SrGa2NpBr8 in P2/m, no. 10 by r²SCAN+rVV10 → ΔEf -1.41 eV/atom
Cr3Ni2Rh3 in Immm, no. 71 by DFT (r2SCAN) → ΔEf -0.07 eV/atom
MgAg5Ga2 in I4/mmm by DFT (r2SCAN) → ΔEf -0.03 eV/atom
NpTa2N5 in Cmcm by DFT (r2SCAN) → ΔEf -1.27 eV/atom
MgTi23O40 in Cm, no. 8 by r²SCAN+U → ΔEf -3.23 eV/atom
LaRhAl in Pnma by DFT (r2SCAN) → ΔEf -0.86 eV/atom
HfZrZn17 in R3m by DFT (r2SCAN) → ΔEf -0.16 eV/atom
Ir7Zn5B3 in Pmma, no. 51 by DFT (r2SCAN) → ΔEf -0.32 eV/atom
Ba3U2VS9 in P-3m1 by r²SCAN+rVV10 → ΔEf -1.97 eV/atom
BaSrSi in P4/nmm, no. 129 by DFT (r2SCAN) → ΔEf -0.44 eV/atom
Sr2Ag6Zn in P-3m1, no. 164 by DFT (r2SCAN) → ΔEf -0.17 eV/atom
BiCdBr in Cm by r²SCAN+rVV10 → ΔEf -0.46 eV/atom
MnPd6Sb2 in C2/m by DFT (r2SCAN) → ΔEf -0.42 eV/atom
Tl2HgGe2Cl6 in P-1, no. 2 by r²SCAN+rVV10 → ΔEf -0.93 eV/atom
PdAu2Sn4 in R-3m, no. 166 by DFT (r2SCAN) → ΔEf -0.19 eV/atom
CaCuIn3 in I4mm, no. 107 by DFT (r2SCAN) → ΔEf -0.34 eV/atom